Simulation summary

We ran r²SCAN on HSE06 geometries on the Lu_Hf-Cu_i associate in monoclinic HfO2 (charge -1, spin 1/2, about C1 symmetry, nucleus: Hf with 7 O at 2.08 to 2.30 Å and 1 Cu at 2.59 Å, 2.59 Å from the atom with the most spin) (remark: this charge is never the stable one) and found that its net spin on the atom (in its Voronoi cell) is 0.159 electrons.